First-principles data

Formula & System & Theory & Remark & Conduction band minimum below the vacuum level [eV] \\
\hline
SnPbSeTe & 2D form & PBEsol & doubtful & 3.7 \\
ordered Sn₀.₂₅Ge₀.₇₅Se & 2D form, +1.6% equibiaxial in-plane strain & PBE & doubtful & 3.4 \\
GeBi2Te4 & sheet, +0.5% biaxial strain in its plane & PBEsol & doubtful & 4.3 \\
ordered W₀.₅Mo₀.₅Te₂ & 2D form & RPBE & - & 3.7 \\
PbSnO₂ & 2D form, uniaxial Δa/a_0 = -1.5%, with a the shortest lattice vector & LDA & doubtful & 3.1 \\
WSeTe & sheet & PBEsol & - & 3.4 \\
W2SSe3 & sheet & RPBE & doubtful & 3.2 \\
InS & sheet, on the lattice of InSe & PBE & - & 5.1 \\